crystal & case & functional & remark & ¹⁷O quadrupole coupling constant (C_Q) [MHz] & EFG asymmetry parameter η \\
\hline
amorphous InGaZnO4 quenched at 3 K/ps & O atom (bonded to 2 In and 1 Ga; 3.03 Å from the defect) at interstitial H (charge +1; as a hydroxyl; nearest metals In at 2.5 Å, In at 2.7 Å, In at 2.7 Å, Zn at 2.7 Å and Ga at 2.7 Å) & r2SCAN & such values missed their lab check; a learned potential made the glass & 5.71 & 0.51 \\